Calculations on a neutral V_In center (site 2 of 2) in monoclinic ScInAlN3 (P2/m) (48 atoms per supercell) with PBEsol (remark: doubtful: the moment doesn't fit the electron count, so bands are partly filled on this k-mesh) yield a net spin magnetization integrated over the cell of 0.579 Bohr magnetons and a maximum spin magnetic moment on a single atom of 0.052 Bohr magnetons.

With r2SCAN, we obtain for a N_O center (next to 2 V and 1 W) in tetragonal WVO4 (I4_1md) (doped with 4.17% nitrogen) a length of lattice vector a of 6.661 Å, a c of 5.633 Å, a mean dopant–neighbour distance over the 3 closest atoms of 1.878 Å and a change in average atomic volume of 0.170 %.